{"formula": "CdMo6Se8", "sg": "R-3, no. 148", "xc": "r2SCAN", "CIE L*": 72, "a* coordinate in CIELAB color space": -2, "CIE 1976 b* coordinate": 5, "CIELAB chroma C*": 5}